Within r²SCAN+U, MoMn2F7 [#2] is found to have a ρ of 4.23 g/cm3 and an energy above the lowest-energy combination of other phases of 67 meV atom⁻¹.
BaCuFeS3 [C2221] was studied in r²SCAN, where its ρ equals 4.40 g/cm3, its energy above the lowest-energy combination of other phases equals -25 meV atom⁻¹ and its cohesive energy (E_coh) equals 4.44 eV/atom.
Within r²SCAN, Gd4PdSb4 [R3m] is found to have a ρ of 7.82 g/cm3, an energy above the lowest-energy combination of other phases of 23 meV atom⁻¹, a cohesive energy (E_coh) of 4.65 eV/atom and a density of states at the Fermi level of 0.15 per eV per atom.
Within r²SCAN+rVV10, Lu2HgSe4 [P2/m] is found to have a ρ of 7.46 g/cm3, an energy above the lowest-energy combination of other phases of 95 meV atom⁻¹ and a cohesive energy (E_coh) of 4.42 eV/atom.
Within PBEsol, Na3In3Te2Se4 [R3m] is found to have a ρ of 5.29 g/cm3 and a density of states at the Fermi level of 0.05 per eV per atom.
ScMnFeGe [F-43m] was studied in r²SCAN, where its ρ equals 6.51 g/cm3, its energy above the lowest-energy combination of other phases equals 384 meV atom⁻¹, its cohesive energy (E_coh) equals 4.08 eV/atom and its density of states at the Fermi level equals 0.61 per eV per atom.
Within r²SCAN+rVV10, TcNbO4Cl4 [#38] is found to have a ρ of 3.18 g/cm3, an energy above the lowest-energy combination of other phases of 57 meV atom⁻¹ and a cohesive energy (E_coh) of 4.59 eV/atom.
Within r²SCAN+U, TaNi2Bi3O9 [#19] is found to have a ρ of 9.34 g/cm3 and an energy above the lowest-energy combination of other phases of 50 meV atom⁻¹.
BaZnO4H4 [#100] was studied in r²SCAN+rVV10, where its ρ equals 4.04 g/cm3, its energy above the lowest-energy combination of other phases equals 41 meV atom⁻¹ and its cohesive energy (E_coh) equals 4.08 eV/atom.
ZrMoBe4 [F-43m] was studied in r²SCAN, where its ρ equals 5.25 g/cm3, its energy above the lowest-energy combination of other phases equals 98 meV atom⁻¹, its cohesive energy (E_coh) equals 4.59 eV/atom and its density of states at the Fermi level equals 0.47 per eV per atom.
Measurements on AlPO4 (trigonal, P3121) find a density of 2.556 g/cm³ (single crystal, 298 K). AlPO4 [#166] was studied in r²SCAN+rVV10, where its ρ equals 2.28 g/cm3, its energy above the lowest-energy combination of other phases equals 43 meV atom⁻¹ and its cohesive energy (E_coh) equals 5.96 eV/atom.
Within r²SCAN, BaZn(CO3)2 [R-3c] is found to have a ρ of 4.32 g/cm3, an energy above the lowest-energy combination of other phases of 23 meV atom⁻¹ and a cohesive energy (E_coh) of 5.57 eV/atom.
Within r²SCAN, CrV3Si8 [#21] is found to have a ρ of 4.82 g/cm3, an energy above the lowest-energy combination of other phases of 45 meV atom⁻¹, a cohesive energy (E_coh) of 4.94 eV/atom and a density of states at the Fermi level of 0.34 per eV per atom.
Within r²SCAN, LiB [R-3m] is found to have a ρ of 1.14 g/cm3, an energy above the lowest-energy combination of other phases of 318 meV atom⁻¹, a cohesive energy (E_coh) of 3.80 eV/atom and a density of states at the Fermi level of 0.21 per eV per atom.
Within r²SCAN, Cs2LiBiF6 [Fm-3m] is found to have a ρ of 5.61 g/cm3 and a cohesive energy (E_coh) of 3.91 eV/atom.
RhNiP [#62] was studied in r²SCAN, where its ρ equals 9.04 g/cm3, its energy above the lowest-energy combination of other phases equals 37 meV atom⁻¹, its cohesive energy (E_coh) equals 5.16 eV/atom and its density of states at the Fermi level equals 0.25 per eV per atom.